Simulation summary

compound, symmetry, case, theory, remark, result
Li2ZnBr4, Pnma, "neutral Zn vacancy, Zn-rich", r2SCAN meta-GGA, -, formation energy before relaxation 5.33 eV
"non-crystalline Ga–Sb–Se (24 at.% Ga, 12 at.% Sb and 64 at.% Se)", -, -, r2SCAN+rVV10, -, average coordination number Z 2.930
CuInO8W2, "C2/c, No. 15", "v(W), at the allowed chemical potentials that minimize its formation energy", r2SCAN with HSE06 band edges, further charges may be stable, defect formation energy at the valence band maximum (q = -5) 6.11 eV; defect formation energy at the valence band maximum (q = -6) 7.74 eV
B3Ca4LiN6, "Im-3m, No. 229", 300 K, r2SCAN meta-GGA, -, coherences' conductivity κ_C as a percentage of total lattice thermal conductivity 9
InMg2N4P, "Pmn21, No. 31", "Fe(Mg), in equilibrium with the host's decomposition products", r2SCAN with HSE06 band edges, -, defect formation energy at the valence band maximum (q = +3) -1.08 eV; defect formation energy at the valence band maximum (q = +2) -1.22 eV; defect formation energy at the valence band maximum (q = 0) 0.30 eV
MnO8Sr4Ti, "Cmmm, No. 65", -, r2SCAN with spin–orbit coupling, -, Mn orbital moment for magnetization along [0.22 1 0] -0.015 μ_B; orbital moment μ_L of Mn for spins parallel to the c axis -0.013 μ_B
HfO2, "Pca21, No. 29", "Ce(Hf), at the allowed chemical potentials that minimize its formation energy", r2SCAN with HSE06 band edges, further charges may be stable, formation energy (E_F = E_g/2) 0.75 eV
PbCl2(100) [Pnma]/LiH(100) [Fm-3m] heterostructure, -, -, r2SCAN+rVV10 with HSE06 band edges, this method missed its lab check, electron barrier from the substrate into the film -3.26 eV
Ba4IrSn, "C2/c, No. 15", iridium-193 Mössbauer spectra, r2SCAN meta-GGA, -, quadrupole splitting ΔE_Q of Ir -3.07 mm/s; electric field gradient (EFG) V_zz at iridium nuclei -19.9 ×10²¹ V/m²; iridium electric field gradient (EFG) asymmetry parameter 0.08
BaMg2Sn2, "P4/nmm, No. 129", conduction electrons, r2SCAN with spin–orbit coupling, "The undoped crystal's own electrons and holes change the coefficient by 10 μV/K or more up to 10²⁰ per cm³ at 300 K, up to 10²⁰ at 600 K and up to 10²¹ at 900 K, and the second set's often at heavier doping and lower temperature too. Those values, of which some even have their sign reversed, hang on the overlap, and on giving electrons and holes the same relaxation time. r2SCAN can close a real gap. HSE06 gives these bands no gap", thermoelectric power (TEP) at 900 K with doping of 1e+20 per cubic centimetre 0 uV/K
PbSe(110) [Fm-3m]/Ba2TiO4(10-1) [P21/c] heterostructure, -, -, r2SCAN+rVV10 with HSE06 band edges, this method missed its lab check, electron barrier from the substrate into the film -2.88 eV
IrNi3Rh4, "C2/m, No. 12", -, r2SCAN with spin–orbit coupling, -, Ir orbital moment for magnetization along [−0.84 0 1] -0.005 μ_B; m_orb(Ir) for M ∥ b -0.020 μ_B
Al0.733Co0.267P, F-43m, random alloy, r2SCAN meta-GGA, -, mean abs. μ_spin in Co spheres 1.12 μ_B
Zr6IrGe2, P-62m, -, r2SCAN meta-GGA, -, electric field gradient (EFG) V_zz at iridium nuclei 38.6 ×10²¹ V/m²; iridium electric field gradient (EFG) asymmetry parameter 0.00; magnitude of e²qQ/h at the Ir site 762 MHz; highest NQR transition frequency for Ir 381 MHz
"InxGa1−xN (x = 0.3125)/GaN interface, pseudomorphic on ZnO(0001)", -, -, HSE06 with spin–orbit coupling, this method failed a lab check: barrier for holes, hole barrier from the first layer into the second layer 0.206 eV
Cs5I4N2, "P2/m, No. 10", -, r2SCAN+rVV10 shifted to the HSE06 gap, -, calculated absorption edge offset above E_g 0.54 eV; α at 589 nm (direct transitions only) 0.00 per μm; ideal solar cell efficiency for a 0.5 μm thick absorber with direct absorption only 9.4 %